[PBE] Cd2TiO4 (Pbam): ΔE_f = -1.85 eV/atom
[vdW-DF-cx] Ba2GeO4 (Pnma) (remark: doubtful: it includes the strain energy of another functional's geometry): ΔE_f = -2.78 eV/atom
[PET-MAD-S 1.6 (machine-learned potential)] TiWAlC (P-6m2), P-6m2 order with 0% unlike pairs: ΔE_f = -0.41 eV/atom
[revTPSS] Ca4As2Se (P-6m2) (remark: doubtful: it includes the strain energy of another functional's geometry): ΔE_f = -1.14 eV/atom
[PBE] ZrW2TaSi8 (C222): ΔE_f = -0.34 eV/atom
[LAK] NiAuSn8 (C222) (remark: doubtful: it includes the strain energy of another functional's geometry): ΔE_f = 0.21 eV/atom
[PBEsol] Sn3SeTe2 (C2/m): ΔE_f = -0.36 eV/atom
[MACE-MPA-0 (machine-learned potential)] GaAlSb2 (Ima2): ΔE_f = -0.17 eV/atom